According to HSEsol, W2SSe2Te (space group P3m1) (P3m1 order with 13% unlike pairs) (remark: doubtful: it includes the strain energy of another functional's geometry) has an energy measured from that of the P3m1 ordering with an unlike-pair fraction of 22% of -6.032 meV atom⁻¹.